First-principles data

Within optB88-vdW, HfZrPd2Ge2 in Pmn21 (remark: doubtful: it includes the strain energy of another functional's geometry) is found to have a mixing energy relative to ZrPdGe and HfPdGe in the Pnma structure of 0.102 meV per atom.